formula	system	method	remark	max. Cl depth relative to the highest host atom (positive below, negative above) [Å]	closest approach d_min of the incident particle to any F atom [Å]	closest approach d_min of the incident particle to any H atom [Å]	closest approach d_min of the incident particle to any N atom [Å]	closest approach d_min of the incident particle to any Si atom [Å]	max. recoil KE of any Si slab atom [eV]
rearranged form of amorphous Si3N4 with F and NH	one impact of a neutral 25 eV Cl atom, incident along the normal, on a line that passes 1.77 Å from H 0.7 Å above the top and 1.30 Å from N at the top, slab at 0 K	r2SCAN molecular dynamics	one trajectory, not a mean; a learned potential made the glass	0.32	2.61	1.67	1.66	1.61	4.60